First-principles data

MgHgS₂ (space group R-3m, rhombohedral); PBEsol; orientationally averaged effective hole mass (harmonic average): 0.942 m₀; C11: 54.13 GPa; C12: 26.75 GPa; C13: 33.20 GPa; C33: 196.4 GPa
MgZnCdSnSe₄ (space group I-4, tetragonal); LDA; volume: 28 Å³/atom
CdTiTa (space group P4/nmm, tetragonal); AM05; electronic DOS in a window of about ±0.2 eV centered on the Fermi energy: 0.765 states/eV per atom
Ca2ScNbO6 (space group R-3); PBEsol; orientationally averaged effective hole mass (harmonic average): 0.742 m₀
Hf₂PtTe₆ (space group P-3m1, trigonal); MS0; calculated energy band gap: 0.0 eV
Zr2PdNiZn2In2 (space group P-4m2); BEEF-vdW; formation enthalpy: -0.4 eV/atom
Sc₃Se₂S (space group Cmcm, orthorhombic); r²SCAN; electronic DOS in a window of about ±0.4 eV centered on the Fermi energy: 0.623 states/eV per atom; frequency of the highest optical mode at Γ in the computed cell: 293.3 cm^-1; energy relative to the composition-weighted average of ScS and ScSe in their P63/mmc forms: 8.798 meV/atom
FeRh3Ga2 (space group P4/mmm); HSE06; volume: 13 Å³/atom
Pt₃TeS₂Se₃ (space group P3m1, trigonal); r2SCAN+D3(BJ) (remark: without LO-TO splitting); highest optical phonon frequency at Γ: 321 cm^-1
Pt2B (space group Pnnm); HSE12; calculated energy band gap: 0.0 eV
Ir₂B (space group P6₃/mmc, hexagonal); r²SCAN; c-axis resistivity–mean free path product: 8.361 10⁻¹⁶ Ω m²
Mg₃Y₆Cu₂Ni (space group Cmmm, orthorhombic), (010) biaxial strain, ε = +0.5%; PET-OMat-S (machine-learned potential); volume: 24 Å³/atom
Pt₂P₃N (space group P2₁, monoclinic); PBEsol; calculated minimum direct band gap: 0.837 eV
Cs₄Zn₄As₃P (space group Imm2, orthorhombic); r²SCAN; volume: 30 Å³/atom
Ta2Co (space group I4/mcm), -2% biaxial strain in the (001) plane; LDA; calculated energy band gap: 0.0 eV; vs expt.: unstrained Ta2Co (C16, I4/mcm): band gap = 0 eV (a metal, no gap)
Pt₃Cd (space group Pm-3m, cubic); PET-MAD-S 1.6 (machine-learned potential) (remark: without LO-TO splitting); highest optical phonon frequency at Γ: 185 cm^-1
Sr2P2O2S3 (space group C2/m); PBEsol (remark: doubtful); electron band mass: 0.36 m₀
Sn2ZrS3Te3 (space group P3m1); r2SCAN+rVV10; lattice parameter along the a axis: 3.861 Å; length of lattice vector c: 19.14 Å; ρ: 5.428 g/cm3; mean nearest-neighbour distance: 2.736 Å
ZnGeN₂ (space group R3m, rhombohedral); LDA (remark: doubtful: it includes the strain energy of another functional's geometry); formation enthalpy: -0.4 eV/atom
Zr₄WCr (space group P4/mmm, tetragonal), lattice parameters set to Ta₄WCr values; HSE06 (remark: doubtful); net spin moment: 0.3 μ_B/atom
Nb6ReAl (space group Pm-3); r²SCAN; ρ: 9.257 g/cm3; mean nearest-neighbour distance: 2.617 Å; lattice parameter along the a axis: 5.171 Å; average distance from the Re site to its 12 nearest neighbors: 2.877 Å
Ge₂Si (space group P-3m1, trigonal); SCAN; calculated minimum direct band gap: 0.627 eV
MgCdS₂ (space group I-42d, tetragonal); HSE06; calculated minimum direct band gap: 3.249 eV
Ga₄TeS₃Se₂ (space group Cm, monoclinic); PET-OMat-S (machine-learned potential); volume: 28 Å³/atom